We ran vdW-DF-C09 on Cu3C (P6322) (remark: without LO-TO splitting) and found that its top zone-centre optical mode is 634 1/cm.

When Al5P3As2 (R3m) is calculated with DFT (PBEsol) (remark: without LO-TO splitting), the top zone-centre optical mode is 459 1/cm.

We ran HSE06+D3(BJ) on WSeCl4 (P-1) (remark: without LO-TO splitting) and found that its top zone-centre optical mode is 398 1/cm.

We ran DFT (r2SCAN) on AuInTe2 (I-42d) (remark: without LO-TO splitting) and found that its top zone-centre optical mode is 164 1/cm.

We ran PET-OMat-S (machine-learned potential) on AlYB (Cmcm) (remark: without LO-TO splitting) and found that its top zone-centre optical mode is 610 1/cm.

We ran DFT (r2SCAN) on CdK2Br2Cl2 (C2/m) (-2.25% biaxial strain in the (001) plane, other dimensions held) (remark: without LO-TO splitting) and found that its top zone-centre optical mode is 240 1/cm.

We ran DFT (r2SCAN) on BaBS3 (P1) (remark: without LO-TO splitting) and found that its top zone-centre optical mode is 949 1/cm.

When CuCoHfSi2 (I-4m2) is calculated with MACE-MPA-0 (machine-learned potential) (remark: without LO-TO splitting), the top zone-centre optical mode is 478 1/cm.

When InCd2AgS4 (I-42m) (-4.5% biaxial strain in the (001) plane) is calculated with DFT (PBEsol) (remark: without LO-TO splitting), the top zone-centre optical mode is 319 1/cm.

We ran DFT (PBEsol) on Ti2MoRu9 (P-3m1) (remark: without LO-TO splitting) and found that its top zone-centre optical mode is 232 1/cm.

When Cr2AlB (P63/mmc) (-0.8% uniaxial strain along [11-20]) is calculated with SevenNet-0 (machine-learned potential) (remark: without LO-TO splitting), the top zone-centre optical mode is 884 1/cm.

We ran DFT (r2SCAN) on Zn3CaMgSe5 (Imm2) (remark: without LO-TO splitting) and found that its top zone-centre optical mode is 329 1/cm.

We ran hybrid DFT (HSE06) on Ti2CSi (P63/mmc) (+0.5% biaxial strain in the (0001) plane) (remark: without LO-TO splitting) and found that its top zone-centre optical mode is 651 1/cm.

We ran DFT (r2SCAN) on Ga5AlN5As (P3m1) (remark: without LO-TO splitting) and found that its top zone-centre optical mode is 749 1/cm.

When TiNb3CN2 (Immm) is calculated with MACE-MPA-0 (machine-learned potential) (remark: without LO-TO splitting), the top zone-centre optical mode is 619 1/cm.

When chalcopyrite ZnSiSb2 (+1% biaxial strain in the (100) plane) is calculated with hybrid DFT (HSE06) (remark: without LO-TO splitting), the top zone-centre optical mode is 346 1/cm.